Simulation summary

Sr₂PdSi₂ (space group C2/m) by r2SCAN → elastic constant (C46) 2.8 GPa
LaWBO₆ (space group P2₁) by r2SCAN → elastic constant (C11) 179 GPa, elastic constant (C12) 87.0 GPa, elastic constant (C13) 87.9 GPa, elastic constant (C22) 162 GPa, elastic constant (C23) 78.7 GPa, elastic constant (C33) 173 GPa
Cu₇Ag (space group P4/mmm) by r2SCAN → elastic constant (C11) 224 GPa, elastic constant (C12) 92.6 GPa, elastic constant (C13) 140 GPa, elastic constant (C33) 169 GPa, elastic constant (C44) 81.7 GPa, elastic constant (C66) 39.3 GPa
LaMg₂P₂ (space group P-3m1) by r2SCAN → elastic constant (C11) 131 GPa, elastic constant (C12) 43.7 GPa, elastic constant (C13) 45.9 GPa, elastic constant (C33) 126 GPa, elastic constant (C44) 60.7 GPa, elastic constant (C14) 8.4 GPa
Ti2TaC2 (space group C2/c) by r2SCAN → elastic constant (C11) 436 GPa, elastic constant (C12) 94.9 GPa, elastic constant (C13) 132 GPa, elastic constant (C22) 344 GPa, elastic constant (C23) 92.1 GPa, elastic constant (C33) 414 GPa
SrMgSi₂ (space group Pnma) by r2SCAN → elastic constant (C44) 38.8 GPa, elastic constant (C55) 45.3 GPa, elastic constant (C66) 44.7 GPa
La₅CoIn₂ (space group Pbam) by r2SCAN → elastic constant (C44) 26.3 GPa, elastic constant (C55) 22.9 GPa, elastic constant (C66) 11.4 GPa
Ag2MgMn2O6 (space group R-3) by r²SCAN+U (remark: elastically unstable) → elastic constant (C11) 270 GPa, elastic constant (C12) 85.9 GPa, elastic constant (C13) 56.7 GPa, elastic constant (C33) 193 GPa, elastic constant (C44) -12.1 GPa, elastic constant (C14) 0.4 GPa